LAK predicts that a W_{Bi} center in YCd2BiO6 (R3, #146) (sublattice concentration 1/4) has a calculated widest gap near the Fermi level of 1.669 eV and a calculated gap between filled and empty levels of 0.000 eV.